First-principles data

rev-vdW-DF2 predicts that the surface reaction Si(CH₃)₂(OC(CH₃)(CHC(CH₃)(O)))(ads) → acac(ads) + Si(CH₃)₂(ads) on Ru(0001) (acac: acetylacetonate) (remark: not checked against measurements) has a ΔE_rxn (species adsorbed separately) of 0.05 eV.
harmonic transition-state theory on optB88-vdW//rev-vdW-DF2 gives the reaction CH2OH* → CH2* + OH* on Ni-terminated δ-Ni2Si(100) (axes b < a < c) (remark: the same calculation in rev-vdW-DF2 missed its lab check on barriers) a log10 of the forward rate constant in s⁻¹ at 200 °C of 8.7, a log10 of the forward rate constant in s⁻¹ at 300 °C of 9.5, a log10 of the forward rate constant in s⁻¹ at 400 °C of 10.1 and a log10 of the site-normalized backward rate constant in s⁻¹ at unit coverages, 300 °C of 2.5.
r2SCAN+rVV10//PBE0-D3(BJ) predicts that the gas-phase reaction AlHCl2 → AlCl2 + H (remark: not checked against measurements) has a ΔH_rxn at 298 K of 333.8 kJ/mol.
RPBE ΔSCF on r2SCAN+rVV10 geometries predicts that a C atom (bonded to 2 C and O, and to Ta of the surface) of intact adsorbed acetylacetone (enol) on clean, distorted cubic TaN(100) surface (adsorbed at a surface density of 0.65 × 10¹⁴ per cm²) (remark: not checked against measurements; the thin slab distorts; the surface is metastable, as it has a lower form; the slab is probably too thin, so it may be 0.4 eV off; at best metastable, as a reacted form is lower) has a core-level C 1s binding-energy shift (relative to C bonded to O and 2 C in gaseous Hacac, 1.31, 1.38 and 1.49 Å from its heavy neighbours, after adding the adsorbate-free surface's work function) of -3.74 eV.
HSE06 on r2SCAN geometries predicts that an O atom (bonded to 2 In and 2 Zn at 1.99 to 2.19 Å) in reduced-density amorphous InGaZnO₄ (ρ = 4.75 g cm⁻³) (defect-free, melt-quenched sample 6) (remark: such values missed their lab check; a learned potential made the glass) has a ¹⁷O quadrupolar coupling constant C_Q of -2.23 MHz.
HSE06-D3(BJ)//r2SCAN+rVV10 predicts that the ligand transfer F* + BCl3 → Cl* + BFCl2, which hands Cl to a top Hf atom (originally bonded to 5 F and 3 O; already with 2 Cl in place of as many F; already 2.8 Å from its original site) on fluorinated m-HfO₂(1̄11) with 18.3 F/nm² (1.31 nm^2 surface supercell) (remark: not checked against measurements; the starting surface has a lower form; the surface is metastable, as it has a lower form) has an energy of adsorption before the reaction step (negative if bound) of -0.69 eV and an energy of the separated products relative to the separated reactants, in the most stable surface configuration found of -0.50 eV.
r2SCAN with semicore states predicts that an O atom (bonded to 3 Ga at 1.86 to 1.94 Å) in In-Ga-Zn oxide (amorphous, 4:2:3 metal atomic ratio) (defect-free, melt-quenched sample 3) (remark: such values missed their lab check; a learned potential made the glass) has a ¹⁷O quadrupolar coupling constant C_Q of 4.40 MHz.
RPBE//r2SCAN+rVV10 gives an inhibitor layer of butylphosphonic acid (bound by BuPO3H2 → PC4H10O3* + ½ H2) on Co(0001) (clean surface) (simulation cell cross-section 1.47 nm²) (remark: r2SCAN+rVV10 missed its lab check on layers' densities and losses) a ΔE per molecule added, θ = 4.1 → 4.8 nm⁻² of 0.39 eV, a ΔE per molecule added, θ = 4.8 → 5.4 nm⁻² of 2.06 eV and a ΔE per molecule added, θ = 5.4 → 6.1 nm⁻² of 5.95 eV.
rev-vdW-DF2 predicts that the reaction CH3NC(CH3)N* + O* → CH3C(N)NCH2* + OH* on Cu(111) has a d(C–H) at the transition state for the bond being cleaved of 1.42 Å, a H···O distance in the TS geometry (bond making) of 1.19 Å, an imaginary frequency of the transition state (magnitude, rigid slab) of 1405 cm-1, a transition-state net Bader charge of the adsorbate of -1.53 e and a zero-point energy contribution to the forward activation barrier of -0.16 eV.
transition-state theory on r2SCAN+rVV10 predicts that the reaction O-H* + RuO4 → O-RuO3(OH)* at a full inhibitor layer of trimethoxy(phenyl)silane (bound by SiPh(OMe)3 + H* → SiC8H11O2* + CH4O; 2.1 per nm²) on amorphous SiO₂ with 4.1 OH/nm² (10 Pa gas pressure, 1.45 nm² cell) (remark: not checked against measurements; one patch of a glass that a learned potential made; the product can fall back, so it assumes a further step that takes 1 s; the slab has a lower form; with estimated vibrations) has a log₁₀ of the net reaction rate per surface site (s⁻¹) at 150 °C, side reactions ignored of -20.7, a log₁₀ of the net reaction rate per surface site (s⁻¹) at 250 °C, side reactions ignored of -19.1 and a log₁₀ of the net reaction rate per surface site (s⁻¹) at 350 °C, side reactions ignored of -18.0.
a collision-limit estimate on ωB97M-V//PBE0-D3(BJ) gives the gas-phase reaction InMe(NMe2)2 → InMe(NMe2) + NMe2 (remark: not checked against measurements) a log10(k∞,max/s⁻¹) at 200 °C of -7.6, a log10(k∞,max/s⁻¹) at 300 °C of -2.9 and a log10(k∞,max/s⁻¹) at 400 °C of 0.4.
harmonic transition-state theory on optB88-vdW//rev-vdW-DF2 gives the reaction CH3N* → CH2N* + H* on Si-terminated ZrSi2(021) (axes c < a < b) (remark: the same calculation in rev-vdW-DF2 missed its lab check on barriers) a log10 of the forward rate constant in s⁻¹ at 200 °C of 4.2, a log10 of the forward rate constant in s⁻¹ at 300 °C of 5.7, a log10 of the forward rate constant in s⁻¹ at 400 °C of 6.7 and a log10 of the site-normalized backward rate constant in s⁻¹ at unit coverages, 300 °C of 7.3.
harmonic transition-state theory on optB88-vdW//rev-vdW-DF2 gives the reaction CN* → C* + N* on Ir(111) precovered with 7.8 CH per nm² (cell cross-section 1.03 nm^2) (remark: the same calculation in rev-vdW-DF2 missed its lab check on clean surfaces' barriers; the barrier may be too high, as the path starts above the reactants' lowest state) a log10 of the forward rate constant in s⁻¹ at 200 °C of -21.8, a log10 of the forward rate constant in s⁻¹ at 300 °C of -15.9, a log10 of the forward rate constant in s⁻¹ at 400 °C of -11.7 and a log10 of the site-normalized backward rate constant in s⁻¹ at unit coverages, 300 °C of -2.7.
TASK on r2SCAN geometries predicts that C-doped GaAs (F-43m, 6.9×10²⁰ cm⁻³, 3.12% of As sites substituted) (periodic dopants in the neutral charge state, lattice vectors of the r2SCAN-relaxed undoped host, spin-orbit effects omitted) (remark: not checked against measurements) has a depth of the Fermi level below the VBM of 0.223 eV and an EC − EF of 1.560 eV.
r2SCAN-D4/SMD//B3LYP-D4 with 12 explicit outer waters gives the aqueous equilibrium [VO2F2]⁻ + HF + H2O ⇌ [VOF3(OH)(H2O)]⁻ (remark: not checked against measurements, and ωB97M-V/SMD's mean absolute error on binding constants is 1.8 log units) a log10(Keq) at T = 25 °C of 0.0.
PBEsol on r2SCAN geometries predicts that the shifted (110) APB in indium monoantimonide (InSb) (F4̄3m) (after a lateral shift from the ideal structure) (remark: not checked against measurements) has a fault energy per unit area of 391 mJ/m².
r2SCAN+rVV10//rev-vdW-DF2 predicts that cyclo[C(CH3)(SiH3)CHCHCHCH] adsorbed on Si-terminated PtSi(011) (axes b < a < c) (remark: the same calculation in rev-vdW-DF2 missed its lab check on binding energies) has a Gibbs adsorption energy within the harmonic approximation at 200 °C and 10 Pa of -0.75 eV, a Gibbs adsorption energy within the harmonic approximation at 300 °C and 10 Pa of -0.46 eV and a Gibbs adsorption energy within the harmonic approximation at 400 °C and 10 Pa of -0.16 eV.
rev-vdW-DF2 gives W(OH)* → W* + OH* on the W(110) surface (remark: this method missed its lab check) an activation barrier relative to the adsorbed reactant of 0.86 eV.
HSE06 on r2SCAN geometries predicts that an O atom (bonded to 2 Ga and 1 Zn; 2.93 Å from the defect) at an O vacancy holding one H (charge -1; as H on metal; the missing O was bonded to 2 Ga and 1 Zn; nearest metals Ga at 1.9 Å, Zn at 1.9 Å, Ga at 2.4 Å, Zn at 3.2 Å and Ga at 3.3 Å) in amorphous Ga-Zn-O with Ga:Zn = 1:1 (remark: such values missed their lab check; a learned potential made the glass; metals trap two of the electrons, and in HSE06 such forms are almost never as stable as charge +1) has a ¹⁷O quadrupolar coupling constant C_Q of 3.94 MHz.
PBEsol + transition-state theory with r2SCAN vibrations predicts that a vacant Ta site on the Si/Ta-terminated (110) facet of Ta₂Si (structure type CuAl₂) (bulk-terminated, minimum-surface-energy termination) (remark: the same calculation in r2SCAN missed its lab check on pure metals' adatoms; this ideal face wouldn't be stable in equilibrium) has a log10 of the single-defect diffusivity in the [001] direction in cm² s⁻¹ at 300 °C of -28.8, a log10(δD_s / cm³ s⁻¹) at 100 °C along [001], stoichiometric crystal of -54.4, a log10(δD_s / cm³ s⁻¹) at 300 °C along [001], stoichiometric crystal of -38.8 and a log10(δD_s / cm³ s⁻¹) at 400 °C along [001], stoichiometric crystal of -34.5.
ωB97M-V//ωB97X-D3(BJ) predicts that the gas-phase dissociative ionization e⁻ + GaF3(PMe3) → GaF3⁺ + PMe3 + 2 e⁻ (remark: not checked against measurements) has a 0 K thermochemical limit for the reaction of 15.47 eV.
LAK on r2SCAN geometries predicts that an In atom (bonded to 4 O and 1 H; to 5 O without the defect; 2.17 Å from the defect) at an O vacancy holding two H (charge +2; as one H on metal and a hydroxyl; the missing O was bonded to 2 In and 1 Ga; nearest metals Ga at 1.8 Å, In at 2.2 Å, In at 2.4 Å, Ga at 3.4 Å and Zn at 3.5 Å) in In-Ga-Zn oxide (amorphous, 3:1:2 metal atomic ratio) (remark: such values missed their lab check, which had only other elements; a learned potential made the glass) has a ¹¹⁵In NMR quadrupolar coupling parameter C_Q of 132 MHz.
DFT (r2SCAN) predicts that the 21 O atoms (those within 4 Å of the defect) at an O vacancy holding one H (charge -1; as H on metal; the missing O was bonded to 3 In and 1 Zn; nearest metals In at 1.7 Å, In at 2.3 Å, In at 2.5 Å, In at 2.5 Å and Zn at 3.5 Å) in amorphous In-Zn-O with In:Zn = 1:1 (remark: not checked against measurements; a learned potential made the glass; it may ionize in a larger cell; metals trap two of the electrons, and in HSE06 such forms are almost never as stable as charge +1; without the cell's charged background, about 0.2 eV higher per unit of positive charge) has a mean O 1s binding energy shift in the initial-state approximation, relative to the same atoms without the defect of -0.12 eV.
harmonic transition-state theory on rev-vdW-DF2 gives the reaction AlI* → Al* + I* on Al-terminated γ-TiAl(110) (remark: this method missed its lab check on barriers) a log10 of the forward rate constant in s⁻¹ at 200 °C of 4.5, a log10 of the forward rate constant in s⁻¹ at 300 °C of 5.9, a log10 of the forward rate constant in s⁻¹ at 400 °C of 6.9, a log10 of the site-normalized backward rate constant in s⁻¹ at unit coverages, 300 °C of 12.1 and a log10 of the probability of reaction per surface impingement from the gas at 300 °C of 0.0.